Crystal; Symmetry; Case; Method; Remark; EA [eV]
P2TeS6; R3, rhombohedral; (0001) facet, outermost layer 3 S, subsurface P, from the bulk band edges; r²SCAN+rVV10; -; 4.6
CsAgO; I4/mmm; (001) surface, ending in CsAgO over CsAgO, from the bulk band edges; r²SCAN+rVV10; -; 2.0
C40 MoSi2; -; (10-11) facet, outermost layer 2 Si, subsurface Si, from the bulk band edges; r²SCAN; -; 4.5
CuZn2GaTe4; I-42m, tetragonal; (101) facet, outermost layer a half-occupied layer of Cu, subsurface Te, from the bulk band edges; HSE06; -; 3.5
Al3O3N; Pnma, orthorhombic; (001) facet, outermost layer a half-occupied layer of Al2O4, subsurface Al, from the bulk band edges; HSE06; -; 3.0
Mn5O8; C2/m; (100) surface, ending in Mn over 4 O, from the bulk band edges; HSE06; -; 2.8
SnP2O7; P-1, triclinic; (001) facet, outermost layer O, subsurface PO, from the bulk band edges; HSE06; -; 3.3
SmFe3(BO3)4; R32; (01-12) surface, ending in half a plane of O over FeB, half a plane of O and O, from the bulk band edges; HSE06; 4f levels left out; 3.8